Simulation summary

Formula	Space group	System	Theory	Remark	Result
Ag4Zn5	I4/mmm	(100) surface, 12.4 Å film	LDA	doubtful: it includes the strain energy of another functional's geometry	surface energy 1.68 J/m2
thortveitite-type Sc₂Ge₂O₇	-	Cd_Sc defect, site fraction 1/6	Hartree-Fock	-	net spin magnetization integrated over the cell 1 μB; largest local spin magnetic moment μ_spin 0.500 μB
NbIrCuAl	F4̄3m, No. 216	(110) slab, 6.5 Å slab	LDA	doubtful: it includes the strain energy of another functional's geometry	surface energy 2.47 J/m2
La3Co2In4	P3	Hg substituting for In (next to 3 In and 6 La), 1 in 12	mBEEF	doubtful: the result may owe much to the strain of another method's geometry	density of states within about 0.4 eV of the Fermi energy 0.761 states/eV per atom
HfZrAsP	P-3m1	(11-20) surface, 7.4 Å film	HSE06	doubtful: it includes the strain energy of another functional's geometry	surface energy 1.76 J/m2
Y₃Pd₁₂In	P4/mmm, No. 123	Sc_Y defect (site 2 of 2), site fraction 1/6	r2SCAN	-	a-axis length 4.067 Å; c lattice constant 16.15 Å; average distance from the impurity site to the 12 nearest atoms 2.841 Å; ΔV/V (per-atom volumes) -1.090 %
ZrMoO₅	C2/c, No. 15	-	PBEsol	-	electron effective mass 0.96 m_e
CoIn₈	P31m, No. 157	V_In⁰ defect (next to 1 Co and 8 In), 27-site supercell	LDA	-	density of states within about 0.4 eV of the Fermi energy 0.589 states/eV per atom
CdCl2-type CoCl2	R-3m	sheet, 2 layers	mTASK	-	net magnetization 1.00 μB/atom
gittinsite (CaZrSi₂O₇)	-	-	HISS	-	theoretical largest E_g near the Fermi energy 7.597 eV; theoretical gap between the highest occupied and lowest unoccupied levels 7.597 eV
β-Hg	I4/mmm, No. 139	Cᵢ⁰ defect, 32-atom supercell, elemental reference states	PET-OMat-S (machine-learned potential)	doubtful: it relaxed to a cell whose proportions differ from the given one's by over 8%	defect formation enthalpy ΔH_f 4.52 eV
Nb₂BAs	P6₃/mmc, No. 194	(112̄0) slab, 8.4 Å slab	r²SCAN+D3(BJ)	-	surface energy 3.15 J/m2
Ba₄Co₄SiGe₃	I4mm, No. 107	-	PBEsol	-	theoretical energy gap 0.00 eV
Y₃AsS₂	P3̄m1, No. 164	(101̄0) slab, 10.2 Å slab	LDA	-	density of states within about 0.2 eV of the Fermi energy 0.527 states/eV per atom
Pb₅STe₄	C2/m, No. 12	-	HSE06	-	theoretical minimum direct band gap 1.078 eV
V₅W₁₁	P4/mmm, No. 123	-	v2-sregTM	-	density of states within about 0.4 eV of the Fermi energy 0.516 states/eV per atom
ZnC₂O₄	P2₁/c, No. 14	Ag_Zn defect, site fraction 1/4	LDA	-	theoretical largest E_g near the Fermi energy 1.922 eV; theoretical gap between the highest occupied and lowest unoccupied levels 0.242 eV
Mg12Sc	I4/mmm	Zn substituting for Mg (10-fold site), 8.33% Zn	PBEsol	-	density of states within about 0.4 eV of the Fermi energy 0.461 states/eV per atom
CsAg₃Te₂	C2/m, No. 12	-	HSE06	-	mean atomic volume 41.3 A^3/atom
Mo₅RuAl₂	P4̄m2, No. 115	Al_Ru⁰ defect, 32-atom supercell, elemental reference states	PBEsol	-	defect formation enthalpy ΔH_f 0.66 eV
Zr₁₀Ga₆N	P3̄1m, No. 162	(101̄1) slab, 8.7 Å slab	PBEsol	-	density of states within about 0.2 eV of the Fermi energy 0.979 states/eV per atom
Ba4Sr3CaTe8	R-3m	-	TM	-	electron effective mass 0.37 m_e
PtCu6Zn	P-6m2	-	MS0	-	density of states within about 0.4 eV of the Fermi energy 0.345 states/eV per atom
La2BiO2	I4/mmm	-	rev-vdW-DF2	-	density of states within about 0.4 eV of the Fermi energy 0.161 states/eV per atom
TaNb₂CrN₂	P4/nmm, No. 129	(100) slab, 6.1 Å slab	HSE06	doubtful: it includes the strain energy of another functional's geometry	surface energy 2.98 J/m2
ScNi6Ge4	P-6m2	-	HISS	-	density of states within about 0.4 eV of the Fermi energy 0.348 states/eV per atom
TeO3	-	N substituting for O in a sheet, 1 in 24	PBEsol	-	VBM depth below vacuum 8.65 eV
BaPt3As	Cmcm	(110) surface, 10.9 Å film	r²SCAN+SOC	-	density of states within about 0.2 eV of the Fermi energy 0.388 states/eV per atom
Ti₂NbMoSe₈	Cm, No. 8	-	rMS-RPBEl	-	density of states within about 0.4 eV of the Fermi energy 0.491 states/eV per atom; spin polarisation of the electronic states near the Fermi level 16.64 %; largest local spin magnetic moment μ_spin 0.449 μB
Zr₂TiN	Immm, No. 71	Cᵢ⁰ defect, 36-atom supercell, elemental reference states	PET-OMat-S (machine-learned potential)	-	defect formation enthalpy ΔH_f -1.91 eV
Zr₂Pd₃PtSi₄	C222, No. 21	-	PBEsol	-	E_f -0.88 eV per atom
Ti₆Zn₇	R3̄m, No. 166	-	PBEsol+DMFT	-	maximum long-time d-shell magnetic moment in the paramagnetic phase 0.685 μB; largest unscreened (instantaneous) d-shell local moment 1.841 μB; effective mass enhancement 1.408